Calculations on scandium replacing hafnium paired with a vacancy of oxygen at the 180-degree domain wall on (010) in polar orthorhombic (Pca21) Hf₀.₅Zr₀.₅O₂ (cations ordered in alternating (001) layers, Pbca-type wall reversing the tetragonal pattern but keeping polar-layer registry, q = +1 complex involving a 3-coordinate O site, at (0, 0, 0) and (0.25, -0.25, 0.25) in the paraelectric parent cell, one per 53 Å² of wall, switching path with O going through the cation plane) with r2SCAN on r2SCAN+rVV10 geometries (remark: not checked against measurements) yield an energy barrier for moving the defect-free domain wall over the same wall area of 0.774 eV.
With r2SCAN+rVV10, we obtain for the reaction Si-N + HCl → Si-Cl + H-N of one molecule with one Si-N bond in hydrogenated amorphous silicon carbonitride (SiCN:H) with 39% H (modelled as Si36N22C28H54) (at one 1.79 Å bond picked for a low product and as typical, with the attacked Si bonded to 4 N, and the leaving N to 3 Si at angles of 112° and 127° to the bond) (remark: this method missed its lab check on reaction energies; the glass is a bond-switching model) a reaction energy relative to the gas-phase molecule and the pristine glass (negative = exothermic) of -1.70 eV.
With RPBE, we obtain for B at the Σ7 (0001) twist grain boundary in hcp Ru (one solute atom per 1.33 nm²) (remark: the same calculation in r2SCAN missed its lab check) an E_seg,min (from a bulk Ru interstitial site, negative if bound) of -1.22 eV.
With r2SCAN, we obtain for an In atom (bonded to 6 O at 2.07 to 2.61 Å) in amorphous phase of In-Ga-Zn-O with 2:2:1 cation stoichiometry (pristine structure from quench run 8) (remark: such values missed their lab check, which had only other elements; a learned potential made the glass) a nuclear quadrupole interaction constant C_Q(¹¹⁵In) of -143 MHz and an asymmetry parameter η of the electric field gradient tensor of 0.69.
With ωB97X-D3(BJ), we obtain for gaseous MoCl2(NCMe)2⁺ (quartet, cation of: bis(acetonitrile)dichloromolybdenum) a zero-point vibrational energy of 2.653 eV.
Calculations on an In atom (neighbours O at 2.03, 2.04, 2.08, 2.24 and 2.30 Å; nearest metal Zn at 3.01 Å; 5.35 Å from the defect) at an O vacancy (charge +1; the missing O was bonded to 1 In, 1 Ga and 2 Zn; nearest metals Ga at 1.9 Å, Zn at 2.0 Å, Zn at 2.4 Å, In at 2.6 Å and In at 3.4 Å) in amorphous phase of In-Ga-Zn-O with 3:1:2 cation stoichiometry with HSE06 on r2SCAN geometries (remark: a learned potential made the glass; this form is never the stable one in HSE06) yield a site-projected s spin magnetisation (PAW sphere) of 0.002 electrons, a l = 1 projected spin population in the atom's PAW augmentation sphere of 0.001 electrons and a d contribution to the atomic spin moment inside the PAW sphere of 0.000 electrons.
With RPBE-D3//r2SCAN+rVV10, we obtain for 3-hexyne adsorbed on dried amorphous SiO2, with strained, exposed Si and 1.4 free OH per nm² (coverage 0.69 per nm², reacted: 1 of its C on 1 Si, 1 of its C on 1 O, inserted into a surface bond, and in the surface 1 Si-O bond opened) (remark: the same calculation in r2SCAN+rVV10 missed its lab check; one small patch, and a learned potential made the glass; the surface is metastable, as it has a lower form; other products may be lower) a reactive adsorption energy E_ads vs. gas-phase adsorbate (more negative = stronger binding) of -1.85 eV.
With LAK + Landauer transport, we obtain for the (30-31)[1-210] symmetric tilt grain boundary in AlB2-type TiB2 (remark: the same calculation in r2SCAN missed its lab check on pure metals' clean boundaries) a specific resistance of 3.80 fΩ m², an average reflection probability R of 57.6 % and a specific Landauer conductance (per unit area) of 0.1516 ×10¹⁵ S/m².
Calculations on an ordered monolayer of the carboxylic acid C13H23F3O2 (R-COOH → RCOO* + ½ H2, R = 12,12,12-trifluorododecyl) on bare Mo(110) (4.09 molecules per nm², 2 per cell) with r2SCAN+rVV10 on rev-vdW-DF2 geometries (remark: this kind of calculation missed its lab check; such changes were mostly too negative; a carboxylate has bent over, and binds through its carbon too) yield a work function shift ΔΦ on coating of 0.33 eV.
With r2SCAN+rVV10, we obtain for wurtzite Al0.67Sc0.33N with Gd on 12.5% of the cation sites (stress-free, one quasi-random Al26Sc16Gd6N48 cell) a N effective coordination number of 3.6 and a mean bond distance of N to its bonded neighbours of 1.983 angstrom.
Calculations on an As DB (backed by 2 Ga) near the Al₂O₃/GaAs(001) interface (As-terminated GaAs) (0.7 Å into the GaAs from interface 1, the upper As-terminated (001) face of GaAs against Al2O3, total charge 0, reaction: As• + H2 → As-H + H) with HISS (remark: one path at one site in one model; the released atom ends up bonded, not free; not checked against measurements) yield a relative energy of the initial state (zero: separated neutral dangling bond and H₂ gas molecule) of 0.17 eV and an energy of the separated products relative to the separated reactants of 1.61 eV.
With r2SCAN+rVV10, we obtain for one Sr atom on free-standing graphene with a six-atom hole (one ring) whose 6 rim atoms are replaced by N (remark: not checked against measurements; the atom falls into the opening, which then holds it; leaving the opening costs more) an energy barrier for passing through the monolayer from the landing site of 0.00 eV.
Calculations on the reaction O-[C6H11]* + HfCl4 → O-HfCl3* + [C6H11]Cl at a full inhibitor layer of 3-hexyne (bound by hexyne + H* → C6H11*; 2.5 per nm²), less one molecule per cell, on amorphous HfO2 with 6.7 OH per nm² (1.19 nm² cell) with r2SCAN+rVV10 (remark: not checked against measurements; one patch of a glass that a learned potential made) yield an ETS relative to the separated reactants of 0.03 eV, an activation barrier from the adsorbed state of 1.85 eV, a reaction energy before product desorption, relative to the separated reactants of -0.77 eV and a reaction energy to the fully separated products, referenced to the separated reactants of 0.09 eV.
With r2SCAN, we obtain for Cu (fcc) sigma-3 (111)[11̄0] symmetric tilt grain boundary containing Ti (replacing copper 2.1 Å from the grain-boundary plane, one solute atom for every 0.66 nm²) (remark: this method missed its lab check) a segregation energy relative to a substitutional site in bulk Cu (negative = favorable segregation) of 0.01 eV.
Calculations on the gas-phase ligand exchange Ru(EtCp)(dmpd) + Al(CH3)3 → Ru(dmpd)(CH3) + Al(EtCp)(CH3)2 (dmpd: 2,4-dimethylpentadienyl) with ωB97X-D3(BJ) yield a R_Ru–C (reacting bond in reactant 1) of 2.18 angstrom, a Mayer bond order (MBO) of the reactive Ru–C bond in the first reactant of 2.23, a Hirshfeld charge of Ru in the first reactant of 0.34 e, a length of the reacting Al–C bond in the second reactant of 1.96 angstrom, a Mayer bond order (MBO) of the reactive Al–C bond in the second reactant of 1.05 and a Hirshfeld charge of the aluminum atom in the second reactant of 0.59 e.
Calculations on a Ga atom (neighbours O at 1.85, 1.89, 1.89 and 2.02 Å; H at 1.76 Å; nearest metal In at 2.91 Å; 1.76 Å from the defect) at interstitial H (charge -1; as H on metal; nearest metals Ga at 1.8 Å, In at 2.0 Å, In at 2.7 Å, In at 3.1 Å and In at 3.4 Å) in amorphous ternary oxide containing indium and gallium in a mole ratio of 1 to 1 with r2SCAN ΔSCF (remark: not checked against measurements; a learned potential made the glass; usually not the lowest form at this charge; includes a lasting rearrangement of the glass; without the cell's charged background, about 0.2 eV higher per unit of positive charge) yield a gallium 2p core-level binding energy minus its mean value in the film without defects of -0.40 eV.
With r2SCAN, we obtain for Ru-for-Zr substitution in amorphous Ni₅₀Zr₅₀ (site-averaged) (remark: not checked against measurements; a learned potential made the glass; only 2 sites gave a value) a substitution energy with bulk Ru and bulk Zr as reference states of 0.06 eV.
Calculations on gas-phase ion-pair production with cation rearrangement (e⁻ + MoH₂Cl₄ → MoHCl₄⁺ + H⁻ + e⁻) with r2SCAN-D4//ωB97X-D3(BJ) (remark: not checked against measurements; the neutral has a lower form) yield a thermodynamic threshold (T = 0 K) of 9.13 eV.
Calculations on a bilayer of α-In2Se3 (fourfold side down) on α-In2Se3 (fourfold side up) in AcBbA BcCaB stacking (at +4% biaxial strain, sites lettered from the bottom, anions in capitals) with rev-vdW-DF2 with spin-orbit coupling (remark: not checked against measurements) yield a theoretical electronic band gap of 0.35 eV.
With r2SCAN-D4//PBE0-D3(BJ), we obtain for the gas-phase reaction Hf(iBu)(NMe2)3 → HfH(NMe2)3 + Me2C=CH2 (remark: not checked against measurements) a molar enthalpy of reaction, Δ_rH_m, at 298 K of 100.6 kJ/mol.
Calculations on HNMe2 adsorbed on bare Si(100), with buckled dimers (p(2×2)) (undissociated, 0.85 molecules/nm²) with r2SCAN+rVV10 yield a surface deformation energy of 0.25 eV, a molecular deformation energy on adsorption of 0.06 eV, a ΔE_int of the deformed adsorbate and slab of -2.33 eV and a non-local van der Waals contribution to the adsorption energy of -0.27 eV.
Calculations on the gas-phase reaction As(nPr)3 → AsH(nPr)2 + propene with PBE0-D3(BJ) yield a magnitude of the imaginary frequency at the transition state of 1045 1/cm, a C-H distance of the breaking bond at the TS of 1.372 angstrom, an As-C distance of the breaking bond at the TS of 2.634 angstrom and a transition-state As-H bond length (bond being formed) of 1.782 angstrom.
With HSE06, we obtain for an O vacancy with added S near the interface of SiO2 on Si3N4 (distance from interface 1 into the amorphous Si₃N₄: 0.2 Å) (remark: one site in one model; the carrier is trapped on other atoms nearby; not checked against measurements) a sulfur binding energy (positive when bound, relative to the free atom) for EF at the bottom of the conduction band of amorphous Si₃N₄ of 3.10 eV.
Calculations on Rh₂Ga₉ (space group Pc, No. 7) (r²SCAN meta-GGA geometry, axes labelled c, a, b from longest to shortest) with r2SCAN + Boltzmann transport with a constant relaxation time (remark: this method missed its lab check on Hall coefficients for a constant mean free path) yield a direction-averaged ordinary low-field Hall coefficient RH at 295 K (negative for electrons) of -1.59 ×10⁻¹⁰ m³/C.